We ran r²SCAN+rVV10 on a top Al atom (originally bonded to 3 O and 3 F) carrying 2 OiPr (the surface has 2 F fewer) on fluorinated α-Al2O3(0001), with 15.3 F per nm² (1.37 nm² cell) (remark: a state may be metastable) and found that its QTAIM charge of the Al atom is 2.60 e, its total Bader charge on the ligands is -1.64 e, its Δz of the Al atom (positive outward) is 0.15 Å, its minimum bond length of the Al atom to the surface is 1.78 Å and its number of bonds still linking the Al atom to the surface is 4. We ran r²SCAN+rVV10 on a top Al atom (originally bonded to 6 F) carrying 3 NMe2 (the surface has 3 F fewer) on α-AlF3(01-12) at the hexacoordinated surface site (1.92 nm² supercell) and found that its QTAIM charge of the Al atom is 2.53 e, its total Bader charge on the ligands is -2.34 e, its Δz of the Al atom (positive outward) is 2.00 Å, its minimum bond length of the Al atom to the surface is 1.80 Å and its number of bonds still linking the Al atom to the surface is 1.